[vdW-DF-cx] PdAu4Ag3 (I4/mmm), (100) surface, 10.1 Å film: work function Φ = 4.84 eV
[PBEsol] Y5Au4Al (P4/mmm), (101) surface, 7.0 Å film: electronic DOS in a window of about ±0.2 eV centered on the Fermi energy = 0.751 states/eV per atom
[r²SCAN] cubic K3S4W (I-43m), neutral potassium monovacancy, periodic cell with 32 atoms: electronic DOS in a window of about ±0.4 eV centered on the Fermi energy = 0.523 states/eV per atom
[HSE06] Na3POS3 (Cmc21): computed largest spacing between adjacent energy levels near the Fermi level = 4.068 eV, computed HOMO-LUMO gap = 4.068 eV
[PBEsol] tetragonal Nb3Si2 (P4/mbm), antimony-for-silicon substitution, 1-in-12 replacement: electronic DOS in a window of about ±0.4 eV centered on the Fermi energy = 0.612 states/eV per atom
[PET-OMAD-S (machine-learned potential)] hexagonal AuBaMg (P-6m2), neutral interstitial carbon, 24-atom simulation cell, with respect to the elemental phases: formation energy E_f = 2.24 eV
[HSE06] monoclinic AlGaIn2P4 (Pc), neutral phosphorus monovacancy (next to 1 Ga and 3 In), periodic cell with 32 atoms: computed largest spacing between adjacent energy levels near the Fermi level = 1.116 eV, computed HOMO-LUMO gap = 0.000 eV; vs expt.: undoped Al0.25Ga0.25In0.5P (alloy, F-43m): band gap = 2.25 eV (disordered alloy, at direct-indirect crossover composition)
[rVV10] rhombohedral At2Cd (R-3m), nanosheet, 3 layers thick: CBM effective mass = 0.13 m_e
[MACE-MPA-0 (machine-learned potential)] monoclinic Se4TeZn5 (Cm), iron-for-zinc substitution (next to 3 Se and 1 Te), 1-in-15 replacement: substitution energy E_sub = 1.57 eV
[PBEsol] trigonal CsKSSe (P3m1): volume per atom = 36.3 Å³ per atom
[r²SCAN] monoclinic AsBi2PSc4 (P2/m), neutral bismuth monovacancy (site 2 of 2), periodic cell with 32 atoms: avg. 1NN radial relaxation around the defect (+ outward, − inward) = 0.041 angstrom, greatest distance moved by any host atom = 0.070 angstrom
[PBEsol] orthorhombic CdPb3Te4 (Cmmm), silver-for-lead substitution (site 2 of 2), 1-in-12 replacement: unit-cell edge length a = 8.962 angstrom, b-axis length = 12.65 angstrom, length of lattice vector c = 4.458 angstrom, avg. dopant–NN distance (6 neighbors) = 3.123 angstrom, ΔV_atom/V_atom = -0.452 %
[PBEsol] hexagonal AuNbSe2 (P6_3/mmc): elastic stiffness constant C44 = 19.17 GPa, Hill-averaged Poisson ratio = 0.321, polycrystalline P-wave velocity = 4.062 km/s, transverse elastic wave velocity in the polycrystal = 2.085 km/s, elastic Debye temperature θ_D = 253.9 K
[r²SCAN] NbNi2Pt6, (100) slab, ~11 Å thick, indexed on the ordered crystal's axes, outermost Pt replaced by Ir: electronic DOS in a window of about ±0.2 eV centered on the Fermi energy = 1.028 states/eV per atom
[mTASK] orthorhombic AsBa2 (Pnma), neutral barium monovacancy (10-fold site), periodic cell with 24 atoms: electronic DOS in a window of about ±0.4 eV centered on the Fermi energy = 0.434 states/eV per atom
[PBEsol] tetragonal La9ScSn2 (P4/mmm), neutral native lanthanum interstitial, 24-atom simulation cell, with respect to the elemental phases: formation energy E_f = 1.65 eV
[SevenNet-0 (machine-learned potential)] tetragonal EuGe3Pd (I4mm): volume per atom = 20.6 Å³ per atom
[LDA+U] Ca2ZnO3 (Immm), (001) surface, 14.5 Å film: γ_surf = 1.60 J/m²
[PBEsol] (100)-oriented tetragonal CoFeTa4 surface (I422), thickness t = 6.0 Å: γ_surf = 3.19 J/m²
[PET-MAD-S 1.6 (machine-learned potential)] trigonal RhYZn (P31m), neutral yttrium-on-zinc antisite defect, 27-atom simulation cell, with respect to the elemental phases: formation energy E_f = 0.43 eV
[SevenNet-0 (machine-learned potential)] monoclinic As3BIn4N2 (Cm): volume per atom = 20.9 Å³ per atom
[SevenNet-l3i5 (machine-learned potential)] tetragonal Ca5Mg4Y (P4/mmm), neutral calcium-on-magnesium antisite defect (site 1 of 2), 40-atom simulation cell, with respect to the elemental phases: formation energy E_f = 0.42 eV
[SCAN] ZnGa2Se3Te (C2): CBM effective mass = 0.17 m_e
[r2SCAN+SOC] Cs2TcBr6 (Fm-3m), (110) surface, 3.7 Å film (remark: doubtful: the average over energy may be far from the value at the Fermi level itself, and can even change the other way): electronic DOS in a window of about ±0.2 eV centered on the Fermi energy = 1.507 states/eV per atom
[r²SCAN] tetragonal AlBeGaSe4 (I-4): computed largest spacing between adjacent energy levels near the Fermi level = 2.338 eV, computed HOMO-LUMO gap = 2.338 eV
[TASK] (100)-oriented orthorhombic BCrW surface (Immm), thickness t = 7.6 Å: electronic DOS in a window of about ±0.2 eV centered on the Fermi energy = 0.646 states/eV per atom
[LDA] orthorhombic LiO2 (lithium superoxide) (Pbca), (100) surface plane, thickness t = 7.7 Å: work function Φ = 5.67 eV
[rVV10] CaO4Cl2 (Ccce): computed band gap E_g = 2.23 eV
[BEEF-vdW] (010)-oriented monoclinic HgMgTe3Zn surface (Cm), thickness t = 8.9 Å: ionization potential (IP) = 5.55 eV
[r²SCAN] (100)-oriented monoclinic Cu2O5Y2 surface (C2/m), thickness t = 5.7 Å: electronic DOS in a window of about ±0.2 eV centered on the Fermi energy = 0.295 states/eV per atom
[HSE06] Ag8GaZn2, (001) slab, ~12 Å thick, indexed on the ordered crystal's axes, outermost Ag replaced by Li: computed band gap E_g = 0.00 eV
[HSE06] (100)-oriented orthorhombic AsCaMgSbSr surface (Cmc2_1), thickness t = 9.0 Å: γ_surf = 0.85 J/m²